Q: What does PBEsol give for Mn₂OSe (#166) (at 10 GPa)?
A: The cell length a is 3.219 Å, the lattice parameter c is 16.33 Å, the D_calc is 6.964 g/cm^3, the mean nearest-neighbour (NN) spacing is 2.225 Å, the shortest O–neighbor distance in the first coordination shell is 2.133 Å and the longest O bond length in the first coordination shell is 2.133 Å.

Q: What does r²SCAN give for HfMoCN (#156) (-1.2% biaxial strain in the (0001) plane)?
A: The cell length a is 3.079 Å, the lattice parameter c is 5.560 Å, the D_calc is 10.93 g/cm^3, the mean nearest-neighbour (NN) spacing is 2.192 Å, the shortest N–neighbor distance in the first coordination shell is 2.210 Å and the longest N bond length in the first coordination shell is 2.327 Å.

Task: estimate the PBEsol result for CuScZr₂ (#25) (at 6 GPa).
Answer: cell length a 3.259 Å, b 4.903 Å, lattice parameter c 4.532 Å, D_calc 6.673 g/cm^3, mean nearest-neighbour (NN) spacing 2.790 Å and mean Cu-site bond distance (CN = 12) 3.010 Å

Task: estimate the PBE+U result for Rb₂NiC₂O₆ (#43).
Answer: cell length a 12.06 Å, b 17.97 Å and lattice parameter c 6.697 Å

Q: What does PBEsol give for NiCd₂Al (#6)?
A: The cell length a is 6.816 Å, the b is 2.948 Å, the lattice parameter c is 6.835 Å, the D_calc is 7.521 g/cm^3, the mean nearest-neighbour (NN) spacing is 2.532 Å and the cell angle beta (conventional cell) is 93.21 degrees.

Task: estimate the PBEsol result for Al3PAs2 (P3m1) (+0.5% biaxial strain in the (0001) plane).
Answer: cell length a 3.986 Å, lattice parameter c 9.692 Å, D_calc 3.259 g/cm^3, mean nearest-neighbour (NN) spacing 2.418 Å, shortest P–neighbor distance in the first coordination shell 2.373 Å and longest P bond length in the first coordination shell 2.415 Å

Task: estimate the PBE+U result for Na₂Ni₃VO₈ (#7).
Answer: cell length a 5.848 Å, b 4.991 Å, lattice parameter c 12.62 Å and cell angle beta (conventional cell) 115.6 degrees

Task: estimate the PBE result for In7P5As2 (R3m) (+0.5% biaxial strain in the (0001) plane).
Answer: cell length a 4.282 Å, lattice parameter c 72.83 Å, D_calc 4.775 g/cm^3, mean nearest-neighbour (NN) spacing 2.599 Å, shortest As–neighbor distance in the first coordination shell 2.645 Å and longest As bond length in the first coordination shell 2.675 Å